Calculated properties

cubic KSb₂ [Fd-3m], neutral interstitial O (Oᵢ), 24-atom simulation cell, K-rich chemical potentials / DFT-PBEsol (remark: doubtful: the k-mesh, or the interpolation on it, may be too coarse) / formation energy: -1.62 eV
tetragonal ScLaSb [I4/mmm] / DFT-PBE (remark: doubtful: it includes the strain energy of another functional's geometry) / formation energy: -0.86 eV/atom
wurtzite lithium chloride (10-10) surface, 10.2 Å thick film / DFT-HSE06 / theoretical band gap: 7.05 eV; vs experiment: bulk LiCl (NaCl structure, Fm-3m): band gap 9.4 eV
monoclinic AlSc₅N₆ (100) surface [C2/m], 9.4 Å thick film / DFT-PBE / electron affinity: 2.61 eV
hexagonal ordered Ta₀.₅Nb₀.₅N [P-6], substitutional C impurity at the N site (C_N) (next to 2 Nb and 3 Ta), 1/18 substitution / DFT-PBE (remark: doubtful: it includes the strain energy of another functional's geometry) / substitution energy: 1.47 eV
monoclinic Cu₄AgCo₂ (100) surface [C2/m], 5.3 Å thick film / DFT-r2SCAN / density of states within about 0.2 eV of the Fermi level: 0.580 states/eV per atom / spin polarisation near the Fermi level: -45.13 % / largest spin moment on one atom: 2.000 μB
CSi7 [R3m] / Tersoff (force field) / volume: 17.3 Å³/atom
ThMn2Ge2 [I4/mmm], (100) surface, 8.0 Å film / DFT-r2SCAN (remark: doubtful: the result may owe much to the strain of another method's geometry) / largest spin moment on one atom: 3.155 μB
trigonal AlGaNP (11-20) surface [P3m1], 5.2 Å thick film / HSEsol / theoretical band gap: 2.03 eV
SnBi [Imm2], neutral Bi vacancy, under +2.4% of biaxial strain in the (100) plane, 32-atom cell, Sn-rich / DFT-r2SCAN (remark: doubtful: it includes the strain energy of another functional's geometry) / formation energy: 0.77 eV
rhombohedral Al₅Ni₂ (11-20) surface [R-3m], 7.1 Å thick film / DFT-PBE / surface energy: 1.29 J/m2
trigonal CrMo₃N₄ [P-3m1] / DFT-PBE (remark: doubtful) / elastic constant C33: 752.5 GPa / elastic constant C44: 213.6 GPa / Poisson's ratio (Hill average): 0.243 / longitudinal speed of sound in a polycrystal: 8.624 km/s / transverse speed of sound in a polycrystal: 5.024 km/s / elastic Debye temperature: 779.4 K
InGaS2 [P63mc], sheet, 3 layers / r2SCAN+D4 (remark: doubtful) / ionization energy: 6.61 eV
cubic CrV [Pm-3m], substitutional Pt impurity at the Cr site (Pt_Cr), 1/16 substitution / DFT-r2SCAN / density of states within about 0.4 eV of the Fermi level: 0.774 states/eV per atom
tetragonal Al₅Cu₄Fe [P4/mmm], substitutional Ni impurity at the Fe site (Ni_Fe), 1/4 substitution / DFT-PBEsol / lattice constant a: 2.888 Å / lattice constant c: 15.09 Å / mean distance from the doped site to its 8 nearest neighbours: 2.461 Å / change in volume per atom: 0.192 %
hexagonal lanthanum sesquioxide, neutral vacant O site (Va_O) (4-fold site), periodic cell with 30 atoms / DFT-HSE06 / theoretical widest gap near the Fermi level: 3.901 eV / theoretical gap between filled and empty levels: 1.145 eV; vs experiment: undoped La2O3 (P-3m1): band gap 5.5 eV